[r2SCAN molecular dynamics] initially bare amorphous HfO2, then with 10.0 HF per nm² added, recoil ejection of H from the surface, kick along the outward normal to the H atom, which has 1 H-F bond to the surface and lies 2.12 Å below the highest atom, 1.19 nm² cell at 0 K (remark: not checked against measurements; a weaker kick sends it skimming sideways, and might free it in the end; a learned potential made the glass): min. recoil energy required for ejection = 7.51 eV, E_th(recoil)/E_removal(frozen atoms) = 1.25
[r2SCAN molecular dynamics] bare NiAl(110) + 8.7 Cl/nm², recoil ejection of Cl from the surface, kick along the outward normal to the Cl atom, which has 1 Cl-Ni and 2 Cl-Al bonds to the surface and is outermost, 0.92 nm² cell at 0 K (remark: not checked against measurements; the fragment may still share charge with the slab where its flight was stopped): min. recoil energy required for ejection = 3.74 eV, E_th(recoil)/E_removal(frozen atoms) = 1.04
[r2SCAN molecular dynamics] rearranged form of amorphous SiO2 with free OH, then modified (added HCl: 4.1 per nm²), recoil ejection of SiCl2 from the surface, kick along the outward normal to the group SiCl2 as a whole, which has 2 Si-O bonds to the surface and whose Si lies 1.29 Å below the highest atom, 1.45 nm² cell at 0 K (remark: not checked against measurements; a weaker kick already tears the group apart; a learned potential made the glass; the threshold for a recoil of one of its atoms alone could be quite different): min. recoil energy required for ejection = 31.4 eV, E_th(recoil)/E_removal(frozen atoms) = 3.08
[r2SCAN molecular dynamics] Cl-passivated Si(111) (one Cl per top-layer Si) after substitution of F for Cl at 2.6 nm⁻², recoil ejection of SiF from the surface, kick along the outward normal to the group SiF as a whole, which has 3 Si-Si bonds to the surface and whose Si lies 2.06 Å below the highest atom, 1.15 nm² cell at 0 K (remark: this method missed its lab check on differences between elements' cohesive energies; the threshold for a recoil of one of its atoms alone could be quite different): min. recoil energy required for ejection = 7.38 eV, E_th(recoil)/E_removal(frozen atoms) = 1.19